At the r2SCAN level, Zn4Te3S(230) surface (Pmc2_1) shows a surface energy of 0.29 J/m2.

According to r²SCAN+rVV10, NaAuGa2Te4(110) surface (I-4) has a surface energy of 0.28 J/m2.

According to r2SCAN, NaAl4W3Re4O27(001) surface (P2_1) has a surface energy of 1.13 J/m2.

At the r2SCAN level, Rb2Si4O9(11-22) surface (P6_3/m) (remark: perhaps lowered by a distortion) shows a surface energy of 1.39 J/m2.

According to r²SCAN+rVV10, the (11-1) surface plane of biphenyl (C12H10) has a surface energy of 0.13 J/m2.

According to r2SCAN, HgCdTe2(210) surface (P2_13) has a surface energy of 0.23 J/m2.

According to r²SCAN+rVV10, ZnGa2Te2Se2(011) surface (C2) has a surface energy of 0.52 J/m2.

At the r2SCAN level, Sr3Al2O6(010) surface (P2_1/c) shows a surface energy of 0.99 J/m2.